Mn at the Σ7 (321)[-111] symmetric tilt grain boundary in bcc Mo, substituting on the most compressed Mo site, one solute atom per 0.93 nm²; DFT-r2SCAN (remark: this method missed its lab check); ΔE$_{seg}$ (bulk Mo substitutional reference, negative = exothermic segregation): -0.54 eV
tin at the coincidence interface joining Mo(110) to a graphene bilayer, one solute atom per 1.12 nm², matched at 16:22 surface cells, rotated by 6.2°, graphene strained by -0.1% and -2.6%; r2SCAN+rVV10 (remark: not checked against measurements; an idealized interface, with no sites tried inside the graphene); impurity segregation energy from substitutional solution in bulk molybdenum, energetically most favourable site (negative if bound): -1.61 eV
Pd at the coincidence interface of Mo(110) with N-terminated TiN(111), one solute atom per 0.98 nm², matched at 14:13 surface cells, rotated by 0.8°, TiN strained by 0.2% and -2.7%; DFT-r2SCAN (remark: not checked against measurements; an idealized interface, with no sites tried inside the TiN); impurity segregation energy from substitutional solution in bulk molybdenum, energetically most favourable site (negative if bound): -0.81 eV
Sn at the coincidence interface of Mo(110) with N-terminated wurtzite AlN(000-1), one solute atom per 0.84 nm², matched at 6:5 surface cells, rotated by 19.5°, AlN strained by 1.4% and -0.6%; RPBE (remark: not checked against measurements; an idealized interface, with no sites tried inside the AlN); impurity segregation energy from substitutional solution in bulk molybdenum, energetically most favourable site (negative if bound): -0.27 eV
Sb segregated to the coincidence interface between Mo(110) and body-centered cubic Ta(110), Γ = 1/0.63 atoms/nm², 9:8 interface supercell, twisted by 19.5°, Ta lattice strained 1.1% and 1.1%; DFT-PBEsol (remark: not checked against measurements; an idealized interface, with no sites tried inside the Ta; an atom of the conductor has entered the other material); impurity segregation energy from substitutional solution in bulk molybdenum, energetically most favourable site (negative if bound): -0.23 eV